DFT results

According to harmonic transition-state theory on r²SCAN+rVV10//rev-vdW-DF2, the loss of one H atom from adsorbed HCOOH to the Ru(0001) surface, leaving COOH* and H*, at a PF3 precoverage of 2.9 per nm² (periodic surface cell of 1.02 square nanometres) (remark: the same calculation in rev-vdW-DF2 missed its lab check on clean surfaces' barriers) has a log10 of the forward rate constant in s⁻¹ (200 °C) of 11.2, a log10 of the forward rate constant in s⁻¹ (300 °C) of 11.4, a log10 of the forward rate constant in s⁻¹ (400 °C) of 11.5 and a log10 of the backward rate constant in s⁻¹ (300 °C, per site at unit coverages) of 4.7.

At the harmonic transition-state theory on optB88-vdW//rev-vdW-DF2 level, the surface reaction CHCHCCH(ads) + O(ads) → CHCCHC(ads) + OH(ads) on Rh(100) (remark: the same calculation in rev-vdW-DF2 missed its lab check on barriers) shows a log10 of the forward rate constant in s⁻¹ (200 °C, per site at unit coverages) of 0.9, a log10 of the forward rate constant in s⁻¹ (300 °C, per site at unit coverages) of 3.0, a log10 of the forward rate constant in s⁻¹ (400 °C, per site at unit coverages) of 4.4 and a log10 of the backward rate constant in s⁻¹ (300 °C, per site at unit coverages) of 4.1.